Calculated properties

hydrogen interstitial near the heterointerface of an amorphous HfO2 film on amorphous In2O3, on the a-HfO2 side, 3.4 Å from interface 1, bonds: 1 O at charge +1, 2 Hf at charge -1 by HSE (remark: one site in one model; one charge is only metastable; its depth differs with its charge; this method missed its lab check) => trap energy E_T − E_V for the +1/0 transition, with respect to the a-In2O3 valence band 5.88 eV, trap depth below the conduction band of amorphous In2O3, +1/0 transition -3.84 eV, trap energy E_T − E_V for the +1/0 transition, with respect to the a-HfO2 valence band 6.15 eV, trap depth below the conduction band of amorphous HfO2, +1/0 transition -0.60 eV